Computed values

DFT (PBEsol) run on Ge2PN3 (space group P2_1, No. 4) finished: harmonic average of the effective mass of holes over crystal directions = 0.568 m_e
r²SCAN+D3(BJ) run on SrMg2Si2O7 (space group Imm2) (remark: doubtful) finished: harmonic average of the effective mass of holes over crystal directions = 3.400 m_e
r²SCAN+D3(BJ) run on Sr4Cl3FAt4 (space group I-42m, No. 121) (remark: doubtful) finished: harmonic average of the effective mass of holes over crystal directions = 0.903 m_e
DFT (LDA) run on ScInAl2N4 (space group I-4, No. 82) (remark: doubtful) finished: harmonic average of the effective mass of holes over crystal directions = 1.544 m_e
optB88-vdW run on Al2CS (space group I-42d, No. 122) (remark: doubtful) finished: harmonic average of the effective mass of holes over crystal directions = 0.507 m_e
MS1 run on Cs4Ag2PAs (space group Amm2, No. 38) finished: harmonic average of the effective mass of holes over crystal directions = 1.282 m_e
optB88-vdW run on Sr4BaO5 (space group I4/mmm, No. 139) finished: harmonic average of the effective mass of holes over crystal directions = 0.868 m_e
mTASK run on MgZnGeSe4 (space group I-4, No. 82) finished: harmonic average of the effective mass of holes over crystal directions = 0.759 m_e
hybrid DFT (HSE06) run on Mg2Cd2Zn2Te5Se (space group C2) finished: harmonic average of the effective mass of holes over crystal directions = 0.329 m_e, isotropic shear modulus μ (Hill approximation) = 16.97 GPa, VRH Young's modulus = 44.95 GPa, maximum phonon frequency at Γ (simulation cell) = 280.4 cm^-1, energy relative to the composition-weighted average of MgCdZnSe3 and MgCdZnTe3 in their Imm2 forms = 3.932 meV/atom, isotropic Poisson ratio (VRH) = 0.324
TASK run on NbIrPb (space group F-43m) finished: harmonic average of the effective mass of holes over crystal directions = 0.674 m_e
DFT (LDA) run on Ga5P3Se3 (space group Pmm2) finished: harmonic average of the effective mass of holes over crystal directions = 0.417 m_e
r²SCAN+D3(BJ) run on InAl2S3 (space group C2/m, No. 12) finished: harmonic average of the effective mass of holes over crystal directions = 1.281 m_e
MS2 run on TaPtIn (space group F-43m, No. 216) finished: harmonic average of the effective mass of holes over crystal directions = 0.252 m_e
DFT (r2SCAN) run on Sr2AuAs (space group R3m, No. 160) finished: harmonic average of the effective mass of holes over crystal directions = 1.351 m_e, ΔE relative to Fm-3m = 79.98 meV/atom
DFT (PBEsol) run on SnSi3O8 (space group Pmmm) finished: harmonic average of the effective mass of holes over crystal directions = 1.363 m_e, isotropic shear modulus μ (Hill approximation) = 153.7 GPa, VRH Young's modulus = 384.8 GPa, isotropic Poisson ratio (VRH) = 0.252, v_L (polycrystal) = 9.524 km s⁻¹
DFT (r2SCAN) run on CdNiC2O6 (space group R-3, No. 148) finished: harmonic average of the effective mass of holes over crystal directions = 1.810 m_e, largest local magnetic moment (spin contribution) = 1.714 μB
DFT (PBEsol) run on RbAlIn2Cl6 (space group R3, No. 146) finished: harmonic average of the effective mass of holes over crystal directions = 2.630 m_e, elastic constant C11 = 25.09 GPa, elastic constant C12 = 23.85 GPa, elastic constant C13 = 13.44 GPa, elastic constant C33 = 9.75 GPa
DFT (PBEsol) run on MgZn5S6 (space group Pmm2, No. 25) finished: harmonic average of the effective mass of holes over crystal directions = 0.402 m_e, isotropic shear modulus μ (Hill approximation) = 30.59 GPa, VRH Young's modulus = 80.74 GPa, isotropic Poisson ratio (VRH) = 0.320, v_L (polycrystal) = 5.505 km s⁻¹
DFT (PBEsol) run on Cd2Zn2S3Se (space group Cmm2, No. 35) finished: harmonic average of the effective mass of holes over crystal directions = 0.283 m_e, isotropic shear modulus μ (Hill approximation) = 23.27 GPa, VRH Young's modulus = 62.48 GPa, isotropic Poisson ratio (VRH) = 0.343, v_L (polycrystal) = 4.465 km s⁻¹
r²SCAN+SOC run on BaCaIn2AsP (space group C2/m, No. 12) finished: harmonic average of the effective mass of holes over crystal directions = 0.355 m_e
GFN1-xTB (tight binding) run on B2NP (space group P-4m2, No. 115) finished: harmonic average of the effective mass of holes over crystal directions = 0.402 m_e, isotropic shear modulus μ (Hill approximation) = 190.8 GPa, VRH Young's modulus = 450.6 GPa, elastic constant C11 = 512.5 GPa, elastic constant C12 = 48.33 GPa
vdW-DF2 run on NaSrZnBi (space group F-43m, No. 216) (remark: doubtful) finished: harmonic average of the effective mass of holes over crystal directions = 0.242 m_e
hybrid DFT (HSE06) run on Cs2NaAlBr3F3 (space group Fmm2) finished: harmonic average of the effective mass of holes over crystal directions = 1.009 m_e
MS0 run on InGaAl2Sb4 (space group P-42m, No. 111) finished: harmonic average of the effective mass of holes over crystal directions = 0.126 m_e
DFT (PBEsol) run on K2RbPS4 (space group I-42m, No. 121) finished: harmonic average of the effective mass of holes over crystal directions = 1.823 m_e
mBJ run on RbLaSeTe (space group R3m, No. 160) finished: harmonic average of the effective mass of holes over crystal directions = 0.859 m_e
DFT (PBEsol) run on BaIn2O4 (space group I4_1/amd, No. 141) (remark: doubtful) finished: harmonic average of the effective mass of holes over crystal directions = 4.766 m_e
DFT (LDA) run on CsNa2TaS4 (space group I-42m) (remark: doubtful) finished: harmonic average of the effective mass of holes over crystal directions = 1.678 m_e
HLE17 run on CuAl3P2Se2 (space group P-4m2, No. 115) (remark: doubtful) finished: harmonic average of the effective mass of holes over crystal directions = 0.766 m_e
DFT (LDA) run on ZnAlBS4 (space group I-4, No. 82) finished: harmonic average of the effective mass of holes over crystal directions = 1.034 m_e, isotropic shear modulus μ (Hill approximation) = 36.34 GPa, VRH Young's modulus = 93.14 GPa, elastic constant C11 = 105.0 GPa, elastic constant C12 = 38.10 GPa
DFT (r2SCAN) run on Ag3TlTiS4 (space group P-43m, No. 215) finished: harmonic average of the effective mass of holes over crystal directions = 0.746 m_e
r²SCAN+D3(BJ) run on Mg4ZnSe5 (space group I4/m, No. 87) (remark: doubtful) finished: harmonic average of the effective mass of holes over crystal directions = 0.588 m_e